Simulation summary

Cs4Sb3Cl3 (Cm) by LDA => near-Fermi-level density of states (DOS, window half-width ≈ 0.2 eV) 1.057 states/eV per atom
MnP-type WP, under 12 GPa pressure by PBEsol => near-Fermi-level density of states (DOS, window half-width ≈ 0.2 eV) 0.397 states/eV per atom
RhAl (Pm-3m), in the CoAl lattice by PBEsol => near-Fermi-level density of states (DOS, window half-width ≈ 0.2 eV) 0.185 states/eV per atom, ⟨vF⟩ 6.415 10⁵ m/s, GH 173.4 GPa, Young's modulus (Voigt–Reuss–Hill average) 455.6 GPa, elastic modulus C11 589.9 GPa, elastic modulus C12 315.3 GPa
SrZn2Ge2 (I4/mmm) by BLYP => near-Fermi-level density of states (DOS, window half-width ≈ 0.2 eV) 0.257 states/eV per atom
LaAg2 (P6/mmm) by LDA => near-Fermi-level density of states (DOS, window half-width ≈ 0.2 eV) 0.884 states/eV per atom, ⟨vF⟩ 4.065 10⁵ m/s
IrNiSi4 (R-3m) by PBE => near-Fermi-level density of states (DOS, window half-width ≈ 0.2 eV) 0.227 states/eV per atom
Rb4CuPBr3 (P-6m2), under 0.5 GPa pressure by PBE => near-Fermi-level density of states (DOS, window half-width ≈ 0.2 eV) 0.231 states/eV per atom, largest local magnetic moment (spin contribution) 0.024 Bohr magnetons
FeB-type TiSi, (100) in-plane biaxial strain of +2.4% by TPSS => near-Fermi-level density of states (DOS, window half-width ≈ 0.2 eV) 0.317 states/eV per atom